With r²SCAN, we obtain for SnAl2Ni9 [No. 123] an electrons per atom (filled shells, Sn 5p) of 2.9 and a band centre from the Fermi level (filled shells, Sn 5p) of -4.67 eV.
Calculations on MnVTiN [No. 107] with r²SCAN yield an electrons per atom (filled shells, Ti 3d) of 2.7, a band centre from the Fermi level (filled shells, Ti 3d) of -2.93 eV, an electrons per atom (filled shells, V 3d) of 3.9, a band centre from the Fermi level (filled shells, V 3d) of -2.18 eV, an electrons per atom (filled shells, Mn 3d) of 5.7 and a band centre from the Fermi level (filled shells, Mn 3d) of -2.70 eV.
Calculations on C2H10BGa [P212121] with r2SCAN+rVV10 yield an electrons per atom (filled shells, Ga 4s) of 0.9, a band centre from the valence band top (filled shells, Ga 4s) of -4.61 eV, an electrons per atom (filled shells, Ga 4p) of 1.2, an electrons per atom (filled shells, B 2p) of 2.7, a band centre from the valence band top (filled shells, B 2p) of -1.84 eV and an electrons per atom (filled shells, C 2p) of 3.6.
Calculations on Y3Cu2Ag [P4/mmm] with r²SCAN yield an electrons per atom (filled shells, Y 4d) of 2.2, a band centre from the Fermi level (filled shells, Y 4d) of -1.91 eV, an electrons per atom (filled shells, Cu 3d) of 9.7, a band centre from the Fermi level (filled shells, Cu 3d) of -3.12 eV, an electrons per atom (filled shells, Ag 4d) of 9.7 and a band centre from the Fermi level (filled shells, Ag 4d) of -5.31 eV.
Calculations on BaSnF4 [P4/nmm] with r2SCAN+rVV10 yield an electrons per atom (filled shells, Ba 5p) of 5.9, a band centre from the valence band top (filled shells, Ba 5p) of -10.38 eV, an electrons per atom (filled shells, Sn 5s) of 1.6, a band centre from the valence band top (filled shells, Sn 5s) of -3.15 eV, an electrons per atom (filled shells, Sn 5p) of 1.0 and a band centre from the valence band top (filled shells, Sn 5p) of -3.24 eV.
Calculations on HfCrSc2S6 [No. 146] with r²SCAN yield an electrons per atom (filled shells, Sc 3d) of 1.6, an electrons per atom (filled shells, Cr 3d) of 4.7, a band centre from the valence band top (filled shells, Cr 3d) of -2.31 eV, an electrons per atom (filled shells, Hf 5d) of 2.6, an electrons per atom (filled shells, S 3p) of 4.8 and a band centre from the valence band top (filled shells, S 3p) of -3.72 eV.
With r2SCAN+rVV10, we obtain for C18H17N3O [No. 11] an electrons per atom (filled shells, N 2p) of 3.7 and a band centre from the valence band top (filled shells, N 2p) of -4.62 eV.
With r²SCAN, we obtain for PtBiBa2O6 [No. 225] an electrons per atom (filled shells, Ba 5p) of 5.9, a band centre from the Fermi level (filled shells, Ba 5p) of -11.44 eV, an electrons per atom (filled shells, Bi 6s) of 1.4, a band centre from the Fermi level (filled shells, Bi 6s) of -8.22 eV, an electrons per atom (filled shells, Bi 6p) of 1.2 and a band centre from the Fermi level (filled shells, Bi 6p) of -5.02 eV.
Calculations on SnIrZr [No. 190] with r²SCAN yield an electrons per atom (filled shells, Sn 5p) of 2.9 and a band centre from the Fermi level (filled shells, Sn 5p) of -3.70 eV.
With r2SCAN+rVV10, we obtain for AuBa2Sb3 [No. 69] an electrons per atom (filled shells, Sb 5p) of 4.0 and a band centre from the Fermi level (filled shells, Sb 5p) of -2.58 eV.
With r²SCAN, we obtain for Ni6Eu3Si2 [No. 229] an electrons per atom (filled shells, Si 3p) of 2.9 and a band centre from the Fermi level (filled shells, Si 3p) of -3.62 eV.
With r²SCAN, we obtain for Er2Mo3O10(SeO3)2·H2O [No. 11] an electrons per atom (filled shells, Se 4p) of 2.1, a band centre from the valence band top (filled shells, Se 4p) of -4.96 eV, an electrons per atom (filled shells, O 2p) of 4.8 and a band centre from the valence band top (filled shells, O 2p) of -3.24 eV.
Calculations on KTi2H2F11 [P-1] with r²SCAN yield an electrons per atom (filled shells, K 3p) of 6.0, a band centre from the valence band top (filled shells, K 3p) of -8.21 eV, an electrons per atom (filled shells, Ti 3d) of 1.7, a band centre from the valence band top (filled shells, Ti 3d) of -2.47 eV, an electrons per atom (filled shells, H 1s) of 0.2 and a band centre from the valence band top (filled shells, H 1s) of -4.67 eV.
Calculations on C22H18O8 [P-1] with r2SCAN+rVV10 yield an electrons per atom (filled shells, C 2p) of 2.7, a band centre from the valence band top (filled shells, C 2p) of -4.40 eV, an electrons per atom (filled shells, H 1s) of 0.6, a band centre from the valence band top (filled shells, H 1s) of -5.68 eV, an electrons per atom (filled shells, O 2p) of 4.7 and a band centre from the valence band top (filled shells, O 2p) of -3.70 eV.
Calculations on EuLi4N2 [No. 141] with r²SCAN yield an electrons per atom (filled shells, Eu 5d) of 1.4, a band centre from the Fermi level (filled shells, Eu 5d) of -2.83 eV, an electrons per atom (filled shells, Eu 4f) of 6.7, a band centre from the Fermi level (filled shells, Eu 4f) of -0.27 eV, an electrons per atom (filled shells, N 2p) of 4.5 and a band centre from the Fermi level (filled shells, N 2p) of -2.70 eV.
Calculations on CrMoC [No. 14] with r²SCAN yield an electrons per atom (filled shells, Mo 4d) of 5.1, a band centre from the Fermi level (filled shells, Mo 4d) of -3.32 eV, an electrons per atom (filled shells, Cr 3d) of 5.0, a band centre from the Fermi level (filled shells, Cr 3d) of -2.41 eV, an electrons per atom (filled shells, C 2p) of 3.3 and a band centre from the Fermi level (filled shells, C 2p) of -5.01 eV.
With r²SCAN, we obtain for Cu5Pd4Ni4 [No. 87] an electrons per atom (filled shells, Ni 3d) of 8.8, a band centre from the Fermi level (filled shells, Ni 3d) of -2.00 eV, an electrons per atom (filled shells, Pd 4d) of 9.4, a band centre from the Fermi level (filled shells, Pd 4d) of -3.11 eV, an electrons per atom (filled shells, Cu 3d) of 9.8 and a band centre from the Fermi level (filled shells, Cu 3d) of -2.55 eV.
With r2SCAN+rVV10, we obtain for C12H9Ag3As2N2O12 [No. 2] an electrons per atom (filled shells, Ag 4d) of 9.8, a band centre from the valence band top (filled shells, Ag 4d) of -2.13 eV, an electrons per atom (filled shells, C 2p) of 2.7, a band centre from the valence band top (filled shells, C 2p) of -5.90 eV, an electrons per atom (filled shells, As 4s) of 0.6 and a band centre from the valence band top (filled shells, As 4s) of -10.25 eV.
With r²SCAN, we obtain for AlZn2MgLa4 [No. 166] an electrons per atom (filled shells, Al 3p) of 2.1 and a band centre from the Fermi level (filled shells, Al 3p) of -1.27 eV.
Calculations on RbSbTeO6 [No. 149] with r²SCAN yield an electrons per atom (filled shells, Rb 4p) of 6.0, a band centre from the valence band top (filled shells, Rb 4p) of -7.31 eV, an electrons per atom (filled shells, Sb 5s) of 0.7, a band centre from the valence band top (filled shells, Sb 5s) of -7.41 eV, an electrons per atom (filled shells, Sb 5p) of 1.1 and a band centre from the valence band top (filled shells, Sb 5p) of -3.90 eV.
Calculations on LaRb2CsBr6 [No. 14] with r2SCAN+rVV10 yield an electrons per atom (filled shells, Cs 5p) of 6.0, a band centre from the valence band top (filled shells, Cs 5p) of -6.37 eV, an electrons per atom (filled shells, Rb 4p) of 6.0, a band centre from the valence band top (filled shells, Rb 4p) of -8.95 eV, an electrons per atom (filled shells, La 5d) of 1.6 and an electrons per atom (filled shells, La 4f) of 0.2.
With r2SCAN+U, we obtain for NiLaBaO4 [No. 107] an electrons per atom (filled shells, Ni 3d) of 8.1, a band centre from the Fermi level (filled shells, Ni 3d) of -3.77 eV, an electrons per atom (filled shells, O 2p) of 5.0 and a band centre from the Fermi level (filled shells, O 2p) of -2.40 eV.
Calculations on NpAgI6 [No. 12] with r2SCAN+rVV10 yield an electrons per atom (filled shells, Ag 4d) of 9.7, a band centre from the Fermi level (filled shells, Ag 4d) of -3.83 eV, an electrons per atom (filled shells, Np 6d) of 2.3, an electrons per atom (filled shells, Np 5f) of 4.0, a band centre from the Fermi level (filled shells, Np 5f) of -1.04 eV and an electrons per atom (filled shells, I 5p) of 5.2.
With r²SCAN, we obtain for Fe2CsAs2 [No. 139] an electrons per atom (filled shells, Cs 5p) of 6.0, a band centre from the valence band top (filled shells, Cs 5p) of -9.35 eV, an electrons per atom (filled shells, Fe 3d) of 6.6, a band centre from the valence band top (filled shells, Fe 3d) of -3.04 eV, an electrons per atom (filled shells, As 4s) of 1.7 and a band centre from the valence band top (filled shells, As 4s) of -10.93 eV.
Calculations on Zn2AgCo [No. 123] with r²SCAN yield an electrons per atom (filled shells, Co 3d) of 8.0, a band centre from the Fermi level (filled shells, Co 3d) of -2.05 eV, an electrons per atom (filled shells, Ag 4d) of 9.9, a band centre from the Fermi level (filled shells, Ag 4d) of -5.31 eV, an electrons per atom (filled shells, Zn 3d) of 10 and a band centre from the Fermi level (filled shells, Zn 3d) of -7.48 eV.
With r²SCAN, we obtain for WTaAgO6 [No. 163] an electrons per atom (filled shells, Ag 4d) of 9.9, a band centre from the valence band top (filled shells, Ag 4d) of -1.31 eV, an electrons per atom (filled shells, Ta 5d) of 2.3, a band centre from the valence band top (filled shells, Ta 5d) of -5.27 eV, an electrons per atom (filled shells, W 5d) of 3.0 and a band centre from the valence band top (filled shells, W 5d) of -5.80 eV.
Calculations on VPt2Se6 [No. 11] with r2SCAN+rVV10 yield an electrons per atom (filled shells, Pt 5d) of 8.4, a band centre from the Fermi level (filled shells, Pt 5d) of -4.27 eV, an electrons per atom (filled shells, V 3d) of 3.7, a band centre from the Fermi level (filled shells, V 3d) of -2.18 eV, an electrons per atom (filled shells, Se 4p) of 4.3 and a band centre from the Fermi level (filled shells, Se 4p) of -3.33 eV.
With r²SCAN, we obtain for SrSiO3 [P212121] an electrons per atom (filled shells, Si 3p) of 0.9, a band centre from the valence band top (filled shells, Si 3p) of -3.77 eV, an electrons per atom (filled shells, O 2p) of 5.2 and a band centre from the valence band top (filled shells, O 2p) of -2.00 eV.
Calculations on Ga6IrRh5 [No. 71] with r²SCAN yield an electrons per atom (filled shells, Rh 4d) of 8.4, a band centre from the Fermi level (filled shells, Rh 4d) of -3.30 eV, an electrons per atom (filled shells, Ir 5d) of 8.1, a band centre from the Fermi level (filled shells, Ir 5d) of -3.59 eV, an electrons per atom (filled shells, Ga 4s) of 1.0 and a band centre from the Fermi level (filled shells, Ga 4s) of -8.40 eV.
With r2SCAN+rVV10, we obtain for C18H18Br2O10 [No. 2] an electrons per atom (filled shells, Br 4p) of 5.0 and a band centre from the valence band top (filled shells, Br 4p) of -2.65 eV.
With r2SCAN+rVV10, we obtain for K3AgSe4 [Immm] an electrons per atom (filled shells, K 3p) of 6.0, a band centre from the Fermi level (filled shells, K 3p) of -14.25 eV, an electrons per atom (filled shells, Ag 4d) of 9.8, a band centre from the Fermi level (filled shells, Ag 4d) of -4.45 eV, an electrons per atom (filled shells, Se 4p) of 4.7 and a band centre from the Fermi level (filled shells, Se 4p) of -2.77 eV.
With r²SCAN, we obtain for Ce2Te4O11Cl2 [P-1] an electrons per atom (filled shells, Ce 5d) of 1.4, a band centre from the valence band top (filled shells, Ce 5d) of -3.21 eV, an electrons per atom (filled shells, Ce 4f) of 0.9, a band centre from the valence band top (filled shells, Ce 4f) of -1.77 eV, an electrons per atom (filled shells, Te 5s) of 1.4 and a band centre from the valence band top (filled shells, Te 5s) of -8.15 eV.